First-principles data

[rev-vdW-DF2 on r²SCAN+rVV10 geometries] Si₂N₂O glass, reaction Si-N + H2S → Si-SH + H-N of one molecule with one Si-N bond, at one 1.72 Å bond picked for a low transition state, with the attacked Si bonded to 1 O and 3 N, and the leaving N to 3 Si at angles of 87° and 122° to the bond (remark: barely checked against measurements; a learned potential made the glass; probably about 0.2 eV too low, to judge by coupled cluster on molecules; the attacked bond doesn't fully break): transition-state energy relative to the gas-phase molecule and pristine glass = 1.17 eV, energy barrier relative to the most stable pre-reaction complex at the bond = 0.79 eV
[r²SCAN on r²SCAN+rVV10 geometries] carbon-bridged OSG (SiCOH) with bridging CH₂:O = 1:3 (model Si₃₂C₁₆O₄₈H₃₂), reaction Si-C + HBr → Si-Br + H-C of one molecule with one Si-C bond, lowest found in a search over such bonds (remark: barely checked against measurements; the glass is a bond-switching model; probably about 0.2 eV too low, to judge by coupled cluster on molecules): transition-state energy relative to the gas-phase molecule and pristine glass = 1.17 eV
[PBE0-D3(BJ) on r²SCAN+rVV10 geometries] hydrogenated amorphous silicon carbonitride (SiCN:H) with 21% H (modelled as Si46N32C26H28), reaction Si-N + H2 → Si-H + H-N of one molecule with one Si-N bond, at one 1.94 Å bond picked for a low transition state, with the attacked Si bonded to 2 N and 2 C, and the leaving N to 3 Si at angles of 103° and 144° to the bond (remark: barely checked against measurements; the glass is a bond-switching model; this glass's gap and easiest reactions may be those of defects; probably about 0.2 eV too low, to judge by coupled cluster on molecules): transition-state energy relative to the gas-phase molecule and pristine glass = 0.99 eV, energy barrier relative to the most stable pre-reaction complex at the bond = 0.69 eV
[r²SCAN+rVV10] amorphous hydrogenated silicon with 10 at.% hydrogen content (simulated as H₁₂Si₁₀₈), reaction Si-Si + CH3OH → Si-OCH3 + H-Si of one molecule with one Si-Si bond, at one 2.36 Å bond picked as typical, with the attacked Si bonded to 4 Si, and the leaving Si to 4 Si at angles of 88°, 102° and 111° to the bond (remark: barely checked against measurements; a learned potential made the glass; some cells of the glass have a lower form; probably about 0.2 eV too low, to judge by coupled cluster on molecules; the highest of 3 saddles): transition-state energy relative to the gas-phase molecule and pristine glass = 2.95 eV
[rev-vdW-DF2 on r²SCAN+rVV10 geometries] methyl-terminated OSG (SiCOH) with Me/Si ≈ 0.33 (Si₃₀C₁₀O₅₅H₃₀ cell), reaction Si-CH3 + H2S → Si-SH + CH4 of one molecule with one Si-CH3 bond, lowest found in a search over such bonds (remark: barely checked against measurements; the glass is a bond-switching model; probably about 0.2 eV too low, to judge by coupled cluster on molecules): transition-state energy relative to the gas-phase molecule and pristine glass = 1.90 eV
[r²SCAN+rVV10] amorphous InGaZnO4, reaction Ga-O + NH3 → Ga-NH2 + H-O of one molecule with one Ga-O bond, at one 1.84 Å bond picked as typical, with the attacked Ga bonded to 4 O, and the leaving O to 2 Ga and 1 Zn at angles of 111° and 113° to the bond (remark: barely checked against measurements; a learned potential made the glass; other bonds change too; probably about 0.2 eV too low, to judge by coupled cluster on molecules; the search is unsure in glasses with a metal; the attacked bond doesn't fully break): transition-state energy relative to the gas-phase molecule and pristine glass = 2.56 eV
[r²SCAN on r²SCAN+rVV10 geometries] amorphous ZnSnO3, reaction Zn-O + NH3 → Zn-NH2 + H-O of one molecule with one Zn-O bond, lowest found in a search over such bonds (remark: barely checked against measurements; a learned potential made the glass; probably about 0.2 eV too low, to judge by coupled cluster on molecules; the search is unsure in glasses with a metal; the energy may include a settling of the glass; a higher saddle may lie on the way): transition-state energy relative to the gas-phase molecule and pristine glass = 0.99 eV
[PBE0-D3(BJ) on r²SCAN+rVV10 geometries] La₂Hf₂O₇ glass, reaction La-O + NH3 → La-NH2 + H-O of one molecule with one La-O bond, at one 2.43 Å bond picked for a low transition state, with the attacked La bonded to 5 O, and the leaving O to 1 Hf and 2 La at angles of 118° and 129° to the bond (remark: barely checked against measurements; a learned potential made the glass; other bonds change too; probably about 0.2 eV too low, to judge by coupled cluster on molecules; the search is unsure in glasses with a metal; the attacked bond doesn't fully break): transition-state energy relative to the gas-phase molecule and pristine glass = 0.11 eV, energy barrier relative to the most stable pre-reaction complex at the bond = 0.26 eV
[rev-vdW-DF2//r²SCAN+rVV10] low-cristobalite SiO₂(101) with 4.9 F per nm², etch step (*O)2SiF2 + F(g) → (*O)SiF3 + *O• (F• breaking the Si-O back bond, from the Si side; once the site has reacted with 1 HF), 1.63 nm² cell (remark: r2SCAN+rVV10 missed its lab check on barriers; a barrierless path may exist; a structure isn't fully relaxed; semilocal DFT tends to lower or remove radicals' barriers): relative energy of the transition state, with the separated reactants as zero = -0.55 eV
[rev-vdW-DF2 on r²SCAN+rVV10 geometries] hydrogenated amorphous silicon carbide (SiC:H) with 42% H (modelled as Si40C44H60), reaction Si-Si + H2S → Si-SH + H-Si of one molecule with one Si-Si bond, at one 2.31 Å bond picked as typical, with the attacked Si bonded to 1 H, 2 C and 1 Si, and the leaving Si to 2 C and 2 Si at angles of 103°, 113° and 114° to the bond (remark: barely checked against measurements; the glass is a bond-switching model; other bonds change too; probably about 0.2 eV too low, to judge by coupled cluster on molecules): transition-state energy relative to the gas-phase molecule and pristine glass = 2.40 eV, energy barrier relative to the most stable pre-reaction complex at the bond = 2.04 eV
[PBE0-D3(BJ) on r²SCAN+rVV10 geometries] Ta₃N₅ glass, reaction Ta-N + H2 → Ta-H + H-N of one molecule with one Ta-N bond, lowest found in a search over such bonds (remark: barely checked against measurements; a learned potential made the glass; probably about 0.2 eV too low, to judge by coupled cluster on molecules; the search is unsure in glasses with a metal; the attacked bond doesn't fully break): transition-state energy relative to the gas-phase molecule and pristine glass = 0.55 eV
[HSE06-D3(BJ)//r²SCAN+rVV10 with a CCSD(T) cluster correction] Si₀.₅Ge₀.₅(100)-(2×1), with one Cl on each dimer atom, etch step (*Ge)(*Si)GeCl2 + Cl(g) → (*Si)GeCl3 + *Ge• (Cl• breaking the Ge-Ge back bond; once the site has reacted with 1 Cl2), at a site where one Ge atom starts bonded to Cl at 2.18, Cl at 2.27, Si at 2.44, Ge at 2.53 Å, 1.22 nm² cell (remark: this method missed its lab check on barriers; includes the strain of a crowded layer; one random arrangement of the alloy; semilocal DFT tends to lower or remove radicals' barriers; the saddle may be that of another motion; without the halogen atom's spin-orbit coupling): relative energy of the transition state, with the separated reactants as zero = -0.07 eV
[HSE06-D3(BJ)//r²SCAN+rVV10] GaN (0001) terminated by OH on 75% of the top Ga sites and H₂O on the other 25%, reaction O-H* + Si2Cl6 → O-Si(SiCl3)Cl2* + HCl (first ligand exchange; SiCl3 = trichlorosilyl), 1.05 nm² cell (remark: r2SCAN+rVV10 missed its lab check on barriers; the polar slab has an unscreened field): ΔE‡ measured from the infinitely separated reactants = -0.07 eV, effective energy barrier including the desorption step (largest climb from any state to any later state) = 0.84 eV
[PBE0-D3(BJ) on r²SCAN+rVV10 geometries] Al₂SiO₅ glass, reaction Al-O + HCl → Al-Cl + H-O of one molecule with one Al-O bond, at one 1.92 Å bond picked for a low transition state, with the attacked Al bonded to 5 O, and the leaving O to 3 Al at angles of 124° and 127° to the bond (remark: barely checked against measurements; a learned potential made the glass; probably about 0.2 eV too low, to judge by coupled cluster on molecules; the search is unsure in glasses with a metal): transition-state energy relative to the gas-phase molecule and pristine glass = -0.27 eV, energy barrier relative to the most stable pre-reaction complex at the bond = 0.34 eV
[rev-vdW-DF2 on r²SCAN+rVV10 geometries] P-doped amorphous SiO2 (PSG) with eight Si atoms for every P atom (simulation cell Si₃₂P₄O₇₄), reaction Si-O + CH3OH → Si-OCH3 + H-O of one molecule with one Si-O bond, at one 1.61 Å bond picked as typical, with the attacked Si bonded to 4 O, and the leaving O to 2 Si at an angle of 162° to the bond (remark: barely checked against measurements; the glass is a bond-switching model; probably about 0.2 eV too low, to judge by coupled cluster on molecules): transition-state energy relative to the gas-phase molecule and pristine glass = 1.43 eV, energy barrier relative to the most stable pre-reaction complex at the bond = 1.85 eV
[r²SCAN+rVV10] LaAlO₃ glass, reaction Al-O + CH3OH → Al-OCH3 + H-O of one molecule with one Al-O bond, at one 1.81 Å bond picked as typical, with the attacked Al bonded to 4 O, and the leaving O to 2 Al and 2 La at angles of 94°, 97° and 158° to the bond (remark: barely checked against measurements; a learned potential made the glass; other bonds change too; probably about 0.2 eV too low, to judge by coupled cluster on molecules; the search is unsure in glasses with a metal; the attacked bond doesn't fully break): transition-state energy relative to the gas-phase molecule and pristine glass = 2.96 eV